With rVV10, we obtain for Se substituting for Te (site 1 of 3) in Sb4Te3 (R-3m) (4.17% Se) a lattice constant a of 4.395 Å, a lattice constant c of 84.52 Å, a mean distance from the doped site to its 6 nearest neighbours of 3.150 Å and a change in volume per atom of -0.475 %.
Calculations on W substituting for Sc (5-fold site) in Sc2Te (I4/mmm) (1 in 20) with r2SCAN yield a lattice constant a of 4.144 Å, a lattice constant c of 15.82 Å, a mean distance from the doped site to its 5 nearest neighbours of 2.860 Å and a change in volume per atom of -0.046 %.
Calculations on Mg2La8In (C2/m) with r2SCAN yield a lattice constant a of 17.31 Å, a lattice constant b of 5.616 Å, a lattice constant c of 9.073 Å, a density of 5.602 g/cm³, a mean distance to the nearest neighbour of 3.376 Å and a β of the conventional cell of 121.0 °.
Calculations on MnFeAl (P4/nmm) with PBEsol yield a lattice constant a of 2.798 Å, a lattice constant c of 8.731 Å, a density of 6.693 g/cm³, a mean distance to the nearest neighbour of 2.394 Å and a shortest distance between two atoms of 2.331 Å.
Calculations on As_S in 2H-SnS2 (P-3m1) (1 of 18 replaced) with r²SCAN+D3(BJ) yield a lattice constant a of 3.691 Å, a lattice constant c of 5.752 Å, a mean distance from the doped site to its 3 nearest neighbours of 2.663 Å and a change in volume per atom of -1.388 %.
Calculations on Ti7CN6 (C2/m) with r2SCAN yield a lattice constant a of 9.958 Å, a lattice constant b of 3.001 Å and a lattice constant c of 9.008 Å.
Calculations on P substituting for Te (site 3 of 4) in BiTe2 (C2/m) (1 in 24) with r²SCAN+D3(BJ) yield a lattice constant a of 18.20 Å, a lattice constant b of 4.390 Å, a lattice constant c of 13.09 Å, a mean distance from the doped site to its nearest neighbour of 2.493 Å and a change in volume per atom of -1.995 %.
Calculations on TiAl8 (I4/mmm) with r2SCAN yield a lattice constant a of 8.579 Å, a lattice constant c of 3.894 Å, a density of 3.056 g/cm³, a mean distance to the nearest neighbour of 2.790 Å and a shortest distance between two atoms of 2.785 Å.
With r2SCAN, we obtain for Si_As (site 3 of 3) in ordered InAs0.875Sb0.125 (R3) (1 of 14 replaced) a lattice constant a of 10.70 Å, a lattice constant c of 12.90 Å, a mean distance from the doped site to its 4 nearest neighbours of 2.650 Å and a change in volume per atom of -0.637 %.
With r2SCAN, we obtain for substitutional vanadium on the Ti site in L12 TiAl3 (1 of 8 replaced) a lattice constant a of 3.946 Å, a mean distance from the doped site to its 12 nearest neighbours of 2.771 Å and a change in volume per atom of -0.780 %.
Calculations on Ge substituting for Al in Cr5Al (Cmmm) (1 in 4) with r2SCAN (remark: doubtful) yield a lattice constant a of 4.198 Å, a lattice constant b of 12.59 Å, a lattice constant c of 2.990 Å, a mean distance from the doped site to its 14 nearest neighbours of 2.756 Å and a change in volume per atom of -1.035 %.
With PBEsol, we obtain for VW2Si6 (Immm) a lattice constant a of 3.184 Å, a lattice constant b of 7.809 Å, a lattice constant c of 9.522 Å, a density of 8.236 g/cm³, a mean distance to the nearest neighbour of 2.569 Å and a shortest distance between two atoms of 2.548 Å.